DFT results

| formula | symmetry | system | method | remark | result |
|---|---|---|---|---|---|
| AuGa | I41/amd, No. 141 | - | HSE06 | doubtful: it includes the strain energy of another functional's geometry | formation enthalpy -0.1 eV atom⁻¹ |
| YZr2N3 | I4/mmm, No. 139 | (001) biaxial strain, ε_∥ = +1%, ε_⊥ = 0 | r2SCAN+SOC | - | near-Fermi-level density of states (DOS, window half-width ≈ 0.2 eV) 0.270 states/eV per atom; strain energy per atom 4.452 meV per atom; average in-plane stress (tensile positive) 5.377 GPa |
| Zr2MgIn | Pmmm | - | HISS | - | min. optical phonon freq. at Γ (imag. as negative) 120.1 cm-1 |
| Sn2Si3Ge5 | R3m, No. 160 | - | GFN1-xTB (tight binding) | - | min. optical phonon freq. at Γ (imag. as negative) 27.74 cm-1 |
| CaAgIn2 | R3m, No. 160 | - | PET-OMAD-S (machine-learned potential) | - | C44 20.86 GPa; Poisson's ratio (Voigt–Reuss–Hill average) 0.304; polycrystalline longitudinal elastic wave velocity v_l 3.259 km s⁻¹; transverse acoustic velocity v_T in polycrystalline form 1.730 km s⁻¹; Debye temperature from elastic wave velocities 196.2 K |
| ScInGa2N4 | I-4 | - | PBEsol | without LO-TO splitting | top zone-centre optical mode 627 cm-1 |
| TaNi5 | P-62m, No. 189 | uniaxial strain ε = -4.5% along [0001] | PBEsol+DMFT | - | largest screened d-shell local moment in the paramagnetic phase 0.080 μB; max. instantaneous d moment 1.030 μB; quasi-particle mass in units of the bare band mass 1.374 |
| 1T-SiTe2 | - | - | r2SCAN | - | cell volume per atom 30 A^3/atom |
| CdI2-type HfSe2 | - | ε_biax = -0.75% in the (0001) plane | PET-OMat-S+D3(BJ) (machine-learned potential) | - | strain energy per atom 1.241 meV per atom; average in-plane stress (tensile positive) -1.094 GPa |
| Zr2V2CN3 | Cmmm, No. 65 | - | PET-OMat-S (machine-learned potential) | - | Voigt–Reuss–Hill shear modulus 147.6 GPa; isotropic Young's modulus in the Voigt–Reuss–Hill (VRH) scheme 366.3 GPa; Poisson's ratio (Voigt–Reuss–Hill average) 0.241; polycrystalline longitudinal elastic wave velocity v_l 8.184 km s⁻¹; transverse acoustic velocity v_T in polycrystalline form 4.780 km s⁻¹; Debye temperature from elastic wave velocities 712.4 K |
| Au2InSnSb2 | R3m | - | HSE06 | - | near-Fermi-level density of states (DOS, window half-width ≈ 0.2 eV) 0.358 states/eV per atom; Voigt–Reuss–Hill shear modulus 7.18 GPa; isotropic Young's modulus in the Voigt–Reuss–Hill (VRH) scheme 20.86 GPa; C11 84.20 GPa; C12 65.30 GPa; C13 72.25 GPa |
| In4GaP4As | Imm2, No. 44 | - | GFN1-xTB (tight binding) | - | cell volume per atom 26 A^3/atom |
| SrAuZnGa | R3m, No. 160 | - | r2SCAN | - | min. optical phonon freq. at Γ (imag. as negative) 50.53 cm-1 |
| AuZnGaSe3 | Cm, No. 8 | - | PET-MAD-S 1.6 (machine-learned potential) | - | min. optical phonon freq. at Γ (imag. as negative) 23.32 cm-1 |
| WCo2 | Immm, No. 71 | - | PBEsol | - | formation enthalpy 0.0 eV atom⁻¹ |
| NbZn2Mg | P4/mmm, No. 123 | - | PBEsol | - | min. optical phonon freq. at Γ (imag. as negative) 135.8 cm-1; phonon-limited basal-plane resistivity at room temperature 15.93 micro-ohm cm; ρ_c (phonon-limited, 300 K) 10.48 micro-ohm cm; λ_e-ph 0.181; electron mean free path at room temperature 11.55 nm |
| CuGaC4P3N | R3m, No. 160 | - | PBEsol | doubtful: it relaxed to a cell whose proportions differ from the given one's by over 8% | average ε_∞ 3.926; long-wavelength refractive index n_∞ averaged over polarisation directions 1.981; Δn (n_e − n_o) -0.241 |
| TiRhPdAg | Pmmm, No. 47 | with the lattice vectors of ZrRhPdAg | r2SCAN | - | theoretical E_g 0.0 eV |
| Bi2OS2 | P4/nmm | +1% biaxial strain in the (001) plane | r2SCAN+D3(BJ) | - | strain energy per atom 2.572 meV per atom; average in-plane stress (tensile positive) 1.883 GPa |
| CoNiVSi3 | I212121, No. 24 | - | r2SCAN | - | average bond length from Ni to its 8 closest atoms 2.342 Å |
| ZrPtCu2 | Cmcm, No. 63 | - | PBEsol | - | mass density 11.35 g cm⁻³; average nearest-neighbor distance 2.566 Å; unit-cell parameter a 5.306 Å; b-axis lattice constant 10.78 Å; lattice constant c 4.228 Å; average distance from the Cu site to its 12 nearest neighbors 2.791 Å |
| Na2InBiI6 | R3, No. 146 | - | r2SCAN+D3(BJ) | - | formation enthalpy -1.1 eV atom⁻¹ |
| Rb3WO3F3 | R3, No. 146 | - | LDA | - | cell volume per atom 18 A^3/atom |
| PbSi3CGe3 | Pmm2, No. 25 | ε_biax = +2.4% in the (100) plane | PET-MAD-S 1.6 (machine-learned potential) | without LO-TO splitting | top zone-centre optical mode 708 cm-1 |